compound & space group & functional & signed inversion gap at the r2SCAN level (positive if normal, negative if inverted) [eV] \\
\hline
ZrAsTe & Immm & r2SCAN with spin-orbit coupling & -1.83 \\
Nb$_{3}$Sb$_{2}$Te$_{5}$ & I$\bar{4}$3m & r2SCAN with spin-orbit coupling & 1.27 \\
PbTlSe$_{2}$ & Cmcm & r2SCAN with spin-orbit coupling & 0.51 \\